PBEsol gives hexagonal NaNbSe₂ (#194) (under biaxial strain of -1.2% in the (0001) plane) (remark: without LO-TO splitting) an ω_max(Γ) of 321 cm^-1.

PBEsol predicts that tetragonal Sr₂HfPbO₆ (#123) (remark: without LO-TO splitting) has an ω_max(Γ) of 764 cm^-1.

SevenNet-l3i5+D3(BJ) (machine-learned potential) predicts that trigonal Al₃NP₂ (#156) (remark: without LO-TO splitting) has an ω_max(Γ) of 622 cm^-1.

PBE gives a nanosheet of TaSnTe₄ (remark: without LO-TO splitting) an ω_max(Γ) of 169 cm^-1.

MACE-MPA-0 (machine-learned potential) gives hexagonal Pb₃Si₃N₈ (#174) (remark: without LO-TO splitting) an ω_max(Γ) of 791 cm^-1.

MACE-MPA-0 (machine-learned potential) predicts that cubic Nb₆GaPb (#200) (remark: without LO-TO splitting) has an ω_max(Γ) of 133 cm^-1.

PET-OMat-S (machine-learned potential) predicts that a nanosheet of SnTe (remark: without LO-TO splitting) has an ω_max(Γ) of 150 cm^-1.

PBE+D3(BJ) gives trigonal Se (#154) (remark: without LO-TO splitting) an ω_max(Γ) of 202 cm^-1. Measurements on it find a highest zone-centre phonon of 237 cm⁻¹ (trigonal selenium, single crystal, A1, Raman).

PET-OMat-S (machine-learned potential) predicts that Ag2Se (I4/mmm) (-0.5% biaxial strain in the (001) plane) (remark: without LO-TO splitting) has an ω_max(Γ) of 68 cm^-1.

PBEsol gives tetragonal ordered Sc₀.₆In₀.₄N (#139) (under biaxial strain of -3% in the (001) plane) (remark: without LO-TO splitting) an ω_max(Γ) of 587 cm^-1.

PBE gives tetragonal AlTaO₄ (#119) (under biaxial strain of -3% in the (001) plane, other dimensions fixed) (remark: without LO-TO splitting) an ω_max(Γ) of 815 cm^-1.

r2SCAN gives SbNbO4 (Cmmm) (at 8 GPa) (remark: without LO-TO splitting) an ω_max(Γ) of 679 cm^-1.